With DFT-r2SCAN, we obtain for MgCo2NiC (space group P4/mmm) a shear modulus of 98 GPa and a Young modulus of 248 GPa.